First-principles data

compound	symmetry	case	theory	formation energy with Fermi level in mid gap [eV]
AlGaN2	P3m1, no. 156	aluminum antisite on the gallium site, in the growth that favours it most	r²SCAN with HSE06 band edges	-0.10